Calculations on Pb on Ga's site in beta-Ga2O3 (C2/m) (charge 0, spin 1/2, on the Ga site with 6 O at a mean 2.00 Å, about Cs symmetry, nucleus: O with 2 Ga at 1.81 Å and 1 Pb at 2.19 Å, 2.19 Å from the atom with the most spin) with DFT-HSE06 (remark: this charge is never the stable one) yield an isotropic ¹⁷O hyperfine constant A_iso of -119 MHz, an anisotropic ¹⁷O hyperfine coupling constant b (A∥ = a + 2b) of -16.2 MHz, an oxygen-17 quadrupole coupling constant (QCC) of 6.44 MHz, an asymmetry parameter η of 0.19, a Voronoi atomic spin population ρ of 0.105 electrons and a s contribution to the site's PAW-sphere spin magnetisation of 0.014 electrons.

Calculations on a complex of a W atom occupying a Hf lattice site and a vacancy on the Zr sublattice (W_Hf–V_Zr) in HfZrO₄ (HZO) (Pc) (polar orthorhombic phase, Hf and Zr in alternate (001) planes, charge -3, spin 1/2, about C1 symmetry, nucleus: O with 1 W at 2.06 Å, 1 Hf at 2.07 Å and 1 Zr at 2.16 Å, 2.06 Å from the atom with the most spin) with DFT-HSE06 yield an isotropic ¹⁷O hyperfine constant A_iso of -2.51 MHz, an anisotropic ¹⁷O hyperfine coupling constant b (A∥ = a + 2b) of -5.27 MHz, an oxygen-17 quadrupole coupling constant (QCC) of 2.88 MHz, an asymmetry parameter η of 0.81, a Voronoi atomic spin population ρ of 0.043 electrons and a p-orbital spin population in the atom's PAW sphere of 0.016 electrons.

Calculations on Ag on Zr's site in monoclinic ZrO2 (P21/c) (charge 0, spin 1/2, about C1 symmetry, nucleus: O with 2 Zr at 2.08 to 2.12 Å and 1 O at 2.36 Å, with the most spin) with r2SCAN on HSE06 geometries (remark: a lower, rearranged state exists; in a test radical the isotropic part was over 25% off the all-electron value) yield an isotropic ¹⁷O hyperfine constant A_iso of -87.4 MHz and an anisotropic ¹⁷O hyperfine coupling constant b (A∥ = a + 2b) of -111 MHz.

With DD-PBE0 on HSE06 geometries, we obtain for a Co atom occupying a Ti lattice site (Co_Ti) in rutile (titania) (charge -1, spin 2, about D2h symmetry, nucleus: O with 2 Ti at 1.93 to 1.94 Å and 1 Co at 1.97 Å, 1.97 Å from the atom with the most spin, mean of 2 alike) (remark: the ground state is unsure) an isotropic ¹⁷O hyperfine constant A_iso of -15.8 MHz, an anisotropic ¹⁷O hyperfine coupling constant b (A∥ = a + 2b) of -2.37 MHz, an oxygen-17 quadrupole coupling constant (QCC) of -2.52 MHz and a Voronoi atomic spin population ρ of 0.131 electrons.

With DD-PBE0 on HSE06 geometries, we obtain for a complex of an Al atom occupying a Si lattice site and a Sn atom occupying a Si lattice site (Al_Si–Sn_Si) in low quartz (silicon dioxide) (charge +1, spin 1, about C1 symmetry, nucleus: O with 1 Si at 1.60 Å and 1 Al at 1.67 Å, 2.74 Å from the atom with the most spin) (remark: HSE06, which gave the structure, may spread the hole too far) an isotropic ¹⁷O hyperfine constant A_iso of -2.63 MHz, an anisotropic ¹⁷O hyperfine coupling constant b (A∥ = a + 2b) of -3.26 MHz, an oxygen-17 quadrupole coupling constant (QCC) of -3.71 MHz and a Voronoi atomic spin population ρ of 0.048 electrons.

With DD-PBE0 on HSE06 geometries, we obtain for a complex of an Al atom occupying a Mg lattice site and a Sc atom occupying a Mg lattice site (Al_Mg–Sc_Mg) in MgO (magnesia) (charge +1, spin 1/2, about C2v symmetry, nucleus: O with 1 Al at 1.96 Å and 5 Mg at 2.10 to 2.23 Å, 4.62 Å from the atom with the most spin, mean of 2 alike) an isotropic ¹⁷O hyperfine constant A_iso of -3.54 MHz, an anisotropic ¹⁷O hyperfine coupling constant b (A∥ = a + 2b) of -0.25 MHz, an oxygen-17 quadrupole coupling constant (QCC) of -1.62 MHz and a Voronoi atomic spin population ρ of 0.002 electrons.

Calculations on N on O's site next to Ti on Hf's site in monoclinic HfO2 (P21/c) (charge 0, spin 1/2, on the O site with 3 Hf at a mean 2.08 Å, about C1 symmetry, nucleus: O with 3 Hf at 2.02 to 2.16 Å, 2.81 Å from the atom with the most spin) with DD-PBE0 on HSE06 geometries (remark: this charge is never the stable one) yield an isotropic ¹⁷O hyperfine constant A_iso of -9.15 MHz, an anisotropic ¹⁷O hyperfine coupling constant b (A∥ = a + 2b) of -4.79 MHz, an oxygen-17 quadrupole coupling constant (QCC) of 0.88 MHz and a Voronoi atomic spin population ρ of 0.028 electrons.

With DD-PBE0 on HSE06 geometries, we obtain for a complex of an Al atom occupying a Si lattice site and an Al atom occupying a Si lattice site (Al_Si–Al_Si) in zircon-type hafnium orthosilicate (charge -1, spin 1/2, about Cs symmetry, nucleus: O with 1 Al at 1.81 Å and 2 Hf at 2.19 to 2.33 Å, with the most spin) (remark: this charge is never the stable one) an isotropic ¹⁷O hyperfine constant A_iso of -47.7 MHz, an anisotropic ¹⁷O hyperfine coupling constant b (A∥ = a + 2b) of -124 MHz, an oxygen-17 quadrupole coupling constant (QCC) of -14.4 MHz and a Voronoi atomic spin population ρ of 0.833 electrons.

With r2SCAN on HSE06 geometries, we obtain for an Ir atom occupying an Al lattice site (Ir_Al) in corundum (aluminum oxide) (charge -1, spin 1/2, about C1 symmetry, nucleus: O with 3 Al at 1.78 to 1.93 Å and 1 Ir at 2.27 Å, 2.27 Å from the atom with the most spin) (remark: in a test radical the isotropic part was over 25% off the all-electron value) an isotropic ¹⁷O hyperfine constant A_iso of -119 MHz and an anisotropic ¹⁷O hyperfine coupling constant b (A∥ = a + 2b) of -20.6 MHz.

Calculations on a complex of a substitutional O impurity and a substitutional O impurity (O_C–O_C) in cubic diamond (carbon) (charge +1, spin 1/2, about Cs symmetry, nucleus: O with 2 C at 1.40 Å, part of the defect, 2.03 Å from the atom with the most spin) with DD-PBE0 on HSE06 geometries yield an isotropic ¹⁷O hyperfine constant A_iso of -215 MHz, an anisotropic ¹⁷O hyperfine coupling constant b (A∥ = a + 2b) of -14.9 MHz, an oxygen-17 quadrupole coupling constant (QCC) of -12.4 MHz and a Voronoi atomic spin population ρ of 0.103 electrons.

With r2SCAN on HSE06 geometries, we obtain for a complex of a vacancy on the O sublattice and the H interstitial (V_O–Hᵢ) in zircon (ZrSiO₄) (charge 0, spin 1/2, about Cs symmetry, nucleus: O with 1 Si at 1.63 Å and 2 Zr at 2.18 to 2.20 Å, 2.18 Å from the atom with the most spin) (remark: this charge is never the stable one; in a test radical the isotropic part was over 25% off the all-electron value) an isotropic ¹⁷O hyperfine constant A_iso of 3.61 MHz and an anisotropic ¹⁷O hyperfine coupling constant b (A∥ = a + 2b) of -1.54 MHz.

With PBEsol on HSE06 geometries, we obtain for a Fe atom occupying a La lattice site (Fe_La) in hexagonal lanthana (charge +2, spin 7/2, about Cs symmetry, nucleus: O with 1 Fe at 1.91 Å and 3 La at 2.48 to 2.62 Å, 1.91 Å from the atom with the most spin, mean of 2 alike) (remark: not a gapped ground state in this method) an isotropic ¹⁷O hyperfine constant A_iso of -5.51 MHz, an anisotropic ¹⁷O hyperfine coupling constant b (A∥ = a + 2b) of -0.83 MHz, an oxygen-17 quadrupole coupling constant (QCC) of -1.76 MHz and a Voronoi atomic spin population ρ of 0.248 electrons.

With DD-PBE0 on HSE06 geometries, we obtain for Al on Ge's site next to Al on Ge's site in rutile GeO2 (P42/mnm) (charge 0, spin 1, about Cs symmetry, nucleus: O with 1 Al at 1.98 Å and 2 Ge at 1.98 to 2.04 Å, 2.86 Å from the atom with the most spin) an isotropic ¹⁷O hyperfine constant A_iso of -27.1 MHz, an anisotropic ¹⁷O hyperfine coupling constant b (A∥ = a + 2b) of -62.6 MHz, an oxygen-17 quadrupole coupling constant (QCC) of -11.8 MHz and a Voronoi atomic spin population ρ of 0.821 electrons.

With DD-PBE0 on HSE06 geometries, we obtain for a Re atom occupying a Zn lattice site (Re_Zn) in ZnO (zinc(II) oxide) (charge +3, spin 1, about C3v symmetry, nucleus: O with 4 Zn at 1.90 to 2.00 Å, 4.36 Å from the atom with the most spin, mean of 6 alike) an isotropic ¹⁷O hyperfine constant A_iso of -1.10 MHz, an anisotropic ¹⁷O hyperfine coupling constant b (A∥ = a + 2b) of -0.36 MHz, an oxygen-17 quadrupole coupling constant (QCC) of -0.83 MHz and a Voronoi atomic spin population ρ of 0.003 electrons.

With r2SCAN on HSE06 geometries, we obtain for a Pt atom occupying a Ti lattice site (Pt_Ti) in antiferrodistortive STO (charge -1, spin 1/2, about C1 symmetry, nucleus: O with 1 Ti at 1.81 Å, 1 Pt at 2.17 Å and 3 Sr at 2.53 to 2.91 Å, 2.17 Å from the atom with the most spin) (remark: some of the distortion may be the host's own; in a test radical the isotropic part was over 25% off the all-electron value) an isotropic ¹⁷O hyperfine constant A_iso of -129 MHz and an anisotropic ¹⁷O hyperfine coupling constant b (A∥ = a + 2b) of -16.4 MHz.